Computed values

Neutral antisite In on the Zn sublattice (In(Zn)) in In₅ZnRh₂ (#84) (32-atom cell, from the pure elements) was studied in r²SCAN, where its formation energy equals 0.04 eV.